Formula  Space group  observed  Functional  Result
tetragonal NpPa$_{2}$PbO$_{8}$  #119  -  HSE06  theoretical least direct gap 2.11 eV
orthorhombic Ba$_{3}$Te$_{2}$S  #71  -  HSE06  theoretical least direct gap 2.59 eV; theoretical band gap with spin-orbit coupling 2.08 eV; theoretical least direct gap with spin-orbit coupling 2.47 eV
orthorhombic PtSiS  #29  -  HSE06  theoretical least direct gap 2.29 eV; theoretical band gap with spin-orbit coupling 1.80 eV; theoretical least direct gap with spin-orbit coupling 2.23 eV
tetragonal lithium tellurate (Li$_{2}$TeO$_{4}$)  #91  -  HSE06  theoretical least direct gap 4.43 eV; theoretical band gap with spin-orbit coupling 4.43 eV; theoretical least direct gap with spin-orbit coupling 4.43 eV
orthorhombic GaLiCl$_{3}$  #62  -  r2SCAN  theoretical least direct gap 4.47 eV
monoclinic Ca$_{3}$Sr$_{2}$Sb$_{4}$  #14  -  HSE06  theoretical least direct gap 0.65 eV; theoretical band gap with spin-orbit coupling 0.52 eV; theoretical least direct gap with spin-orbit coupling 0.63 eV
trigonal CaPtP$_{2}$O$_{8}$  #147  -  HSE06  theoretical least direct gap 4.45 eV; theoretical band gap with spin-orbit coupling 4.31 eV; theoretical least direct gap with spin-orbit coupling 4.41 eV
Fr2UF7  C2/c  -  r2SCAN+U  theoretical least direct gap 1.79 eV; theoretical band gap with spin-orbit coupling 1.57 eV
triclinic AgGd$_{3}$O$_{6}$  #2  -  HSE06  theoretical least direct gap 2.55 eV
monoclinic ZnNaCl$_{3}$  #15  -  HSE06  theoretical least direct gap 5.82 eV; theoretical band gap with spin-orbit coupling 5.81 eV
orthorhombic CrLaSe$_{3}$  #62  -  HSE06  theoretical least direct gap 0.60 eV
monoclinic GaInZn$_{3}$O$_{6}$  #8  GaInZn3O6 (amorphous): optical gap = 2.95 eV (298 K, nominal target composition, film Zn content differs, Tauc plot)  HSE06  theoretical least direct gap 2.74 eV; theoretical band gap with spin-orbit coupling 2.70 eV
monoclinic RuBa$_{2}$TlO$_{6}$  #12  -  HSE06  theoretical least direct gap 1.75 eV
orthorhombic Y$_{2}$CN$_{3}$I  #65  -  HSE06  theoretical least direct gap 3.38 eV; theoretical band gap with spin-orbit coupling 2.76 eV; theoretical least direct gap with spin-orbit coupling 3.37 eV
triclinic C$_{16}$H$_{16}$BeN$_{2}$O$_{3}$  #2  -  r2SCAN+rVV10  theoretical least direct gap 2.48 eV
monoclinic K$_{2}$Mn$_{2}$C$_{12}$O$_{12}$·2H$_{2}$O  #14  -  HSE06  theoretical least direct gap 3.28 eV